DFT results

## TaNbV2O10 (space group Amm2), +3% biaxial strain in the (001) plane, other dimensions held
LDA+U results
mean electron mass: 1.21 m_e

## tantala (space group Pmmn, No. 59), -0.75% uniaxial strain along [010]
GGA-PBE results
mean electron mass: 0.49 m_e

## Li2BaMgP2O8 (space group P-3, No. 147)
revPBE+D3(BJ) results
mean electron mass: 0.49 m_e

## Li2SrNb2O7 (space group I4/mmm, No. 139), +1% uniaxial strain along [001]
GGA-PBE results
mean electron mass: 0.42 m_e